Computed values

GGA-PBEsol predicts that Co at the Pd position (Co_{Pd}) in Ba1 Ca3 Pd1 (space group I4mm) (substituted fraction x = 1/5) has a substitution energy of 2.07 eV. GGA-PBEsol predicts that K substituting for Sr (14-fold site) in Sr3Mg2 (space group P4/mbm) (1 in 24) has a substitution energy of 0.47 eV. HSE predicts that Cl at the Se position (Cl_{Se}) in lead diselenide (space group Pa-3) (substituted fraction x = 1/16) (remark: doubtful: it includes the strain energy of another functional's geometry) has a substitution energy of -0.59 eV. HSE06+D3(BJ) gives Zn at the Cu position (Zn_{Cu}) in CuAu-ordered copper aluminum diselenide (space group P-4m2) (substituted fraction x = 1/8) (remark: doubtful: it includes the strain energy of another functional's geometry) a substitution energy of 1.55 eV.